First-principles data

Calculations on Si2H6 on the bare MgO(100) surface (coverage 0.71 per nm², intact) with r2SCAN+rVV10 yield a min. d(H–Mg), adsorbate H to surface Mg of 2.42 Å, a largest Si-Si bond length change upon adsorption of -0.003 Å and a maximum change in Si–H bond length upon adsorption of 0.003 Å.